Simulation summary

| crystal | space group | functional | energy of formation [eV per atom] |
|---|---|---|---|
| monoclinic bismuth manganese telluride (Bi10MnTe7) | C2/m | r2SCAN+rVV10 | -0.2 |
| BiAgCs2Br6 double perovskite | - | r2SCAN+rVV10 | -1.3 |
| hexagonal tantalum niobium sulfide (TaNbS3) | P6322 | DFT-r2SCAN | -1.3 |
| tetragonal Al2Ru2Ca2SrB | P4/mmm | DFT-r2SCAN | -0.4 |
| Sr3B2N4 | Pm-3m | DFT-r2SCAN | -1.3 |
| tetragonal SrGeO3 | I41/a | DFT-r2SCAN | -2.5 |
| monoclinic rhodium gallium arsenide (Rh3GaAs2) | P21/m | r2SCAN+rVV10 | -0.6 |
| rhombohedral TaSeBr | R3m | vdW-DF-cx | -0.8 |
| monoclinic tantalum aluminum silicide (Ta3AlSi5) | C2 | DFT-r2SCAN | -0.4 |
| trigonal Pd8Rh9Mn4Mg12Ca2 | P-3m1 | DFT-r2SCAN | -0.6 |
| Rb5AgRh4I18 | P3m1 | vdW-DF-cx | -0.6 |
| triclinic Al2MgSi10O24 | P1 | DFT-PBEsol | -2.8 |
| SnV2O6 | P-31m | DFT-r2SCAN | -2.3 |
| tetragonal Zr5SrSbN3 | I-4m2 | DFT-r2SCAN | -1.4 |
| tetragonal intermetallic InSn3 | I-42d | HSE06+D3 | 0.0 |
| hexagonal K6O5H4 | P63mc | DFT-r2SCAN | -1.3 |
| V3W13SnAs | I4mm | DFT-PBEsol | -0.1 |
| trigonal intermetallic TaPd6Cu2 | P-31m | DFT-r2SCAN | -0.2 |
| Sr2N | P63mc | r2SCAN+rVV10 | -0.7 |
| parkerite-type Bi2Ni3S2 | - | r2SCAN+rVV10 | -0.3 |
| hexagonal europium tantalum oxide (EuTa7O19) | P-6c2 | DFT-r2SCAN | -3.1 |
| Ga10Se13 | R3 | r2SCAN+rVV10 | -0.7 |
| rhombohedral Gd4Si3O12 | R3 | DFT-HSE06 | -3.3 |
| ordered inverse spinel MnMg2O4 | - | DFT-r2SCAN | -2.6 |